Computed values

When the V-Mn-Ga compound VMn₅Ga₂ (I4/mmm, #139) is calculated with r2SCAN, the intensity reflection coefficient at 450 nm is 46 %, the intensity reflection coefficient at 550 nm is 52 %, the intensity reflection coefficient at 633 nm is 56 % and the intensity reflection coefficient at 650 nm is 56 %.
When magnesium rhodium boride (Mg₂Rh₂B) (Cmmm, #65) is calculated with r2SCAN, the intensity reflection coefficient at 450 nm is 42 %, the intensity reflection coefficient at 550 nm is 46 %, the intensity reflection coefficient at 633 nm is 48 % and the intensity reflection coefficient at 650 nm is 49 %.
When the La-Ga-Al compound La₃Ga₄Al₇ (C2/m, #12) is calculated with r2SCAN, the intensity reflection coefficient at 450 nm is 63 %, the intensity reflection coefficient at 550 nm is 62 %, the intensity reflection coefficient at 633 nm is 64 % and the intensity reflection coefficient at 650 nm is 64 %.
When Pd14InTe (P4/mmm) is calculated with r2SCAN, the intensity reflection coefficient at 450 nm is 59 %, the intensity reflection coefficient at 550 nm is 61 %, the intensity reflection coefficient at 633 nm is 66 % and the intensity reflection coefficient at 650 nm is 66 %.
We ran r2SCAN on Sc₈GeAs₃Te₄ (R3̄m, #166) and found that its intensity reflection coefficient at 450 nm is 35 %, its intensity reflection coefficient at 550 nm is 35 %, its intensity reflection coefficient at 633 nm is 37 % and its intensity reflection coefficient at 650 nm is 38 %.
We ran r2SCAN on the Cr-Mn-Al compound Cr₂MnAl (P4mm, #99) and found that its intensity reflection coefficient at 450 nm is 48 %, its intensity reflection coefficient at 550 nm is 47 %, its intensity reflection coefficient at 633 nm is 49 % and its intensity reflection coefficient at 650 nm is 49 %.
When the Cu-Ga compound Cu₄Ga₃ (R3̄, #148) is calculated with r2SCAN, the intensity reflection coefficient at 450 nm is 74 %, the intensity reflection coefficient at 550 nm is 73 %, the intensity reflection coefficient at 633 nm is 74 % and the intensity reflection coefficient at 650 nm is 74 %.
When the Zr-Pt-Zn compound ZrPt₄Zn₃ (Pmma, #51) is calculated with r2SCAN, the intensity reflection coefficient at 450 nm is 50 %, the intensity reflection coefficient at 550 nm is 52 %, the intensity reflection coefficient at 633 nm is 57 % and the intensity reflection coefficient at 650 nm is 58 %.
We ran r2SCAN on the Zr-Zn-Sn compound Zr₂Zn₂Sn (Cmmm, #65) and found that its intensity reflection coefficient at 450 nm is 49 %, its intensity reflection coefficient at 550 nm is 49 %, its intensity reflection coefficient at 633 nm is 54 % and its intensity reflection coefficient at 650 nm is 55 %.
We ran r2SCAN on the Na-Ba-Cd-Sn compound Na₂BaCd₂Sn₂ (R3̄m, #166) and found that its intensity reflection coefficient at 450 nm is 50 %, its intensity reflection coefficient at 550 nm is 45 %, its intensity reflection coefficient at 633 nm is 44 % and its intensity reflection coefficient at 650 nm is 45 %.
When Y₆C₄Te (Cmcm, #63) is calculated with r2SCAN, the intensity reflection coefficient at 450 nm is 33 %, the intensity reflection coefficient at 550 nm is 34 %, the intensity reflection coefficient at 633 nm is 39 % and the intensity reflection coefficient at 650 nm is 38 %.
When the Mg-Pd-Cu compound Mg₃Pd₂Cu (Cmmm, #65) is calculated with r2SCAN, the intensity reflection coefficient at 450 nm is 58 %, the intensity reflection coefficient at 550 nm is 62 %, the intensity reflection coefficient at 633 nm is 79 % and the intensity reflection coefficient at 650 nm is 82 %.
We ran r2SCAN on the In-Ga-Sn compound InGaSn₅ (P4/mmm, #123) and found that its intensity reflection coefficient at 450 nm is 84 %, its intensity reflection coefficient at 550 nm is 84 %, its intensity reflection coefficient at 633 nm is 85 % and its intensity reflection coefficient at 650 nm is 85 %.
We ran r2SCAN on the Cu-Zn-Ga compound Cu₇Zn₂Ga₂ (Imm2, #44) and found that its intensity reflection coefficient at 450 nm is 52 %, its intensity reflection coefficient at 550 nm is 65 %, its intensity reflection coefficient at 633 nm is 80 % and its intensity reflection coefficient at 650 nm is 82 %.
When the V-Cr-Mn compound V₂CrMn (F4̄3m, #216) is calculated with r2SCAN, the intensity reflection coefficient at 450 nm is 60 %, the intensity reflection coefficient at 550 nm is 56 %, the intensity reflection coefficient at 633 nm is 54 % and the intensity reflection coefficient at 650 nm is 54 %.
We ran r2SCAN on the Ti-Cu-Ga-Al compound TiCuGaAl (Pmmm, #47) and found that its intensity reflection coefficient at 450 nm is 46 %, its intensity reflection coefficient at 550 nm is 47 %, its intensity reflection coefficient at 633 nm is 46 % and its intensity reflection coefficient at 650 nm is 46 %.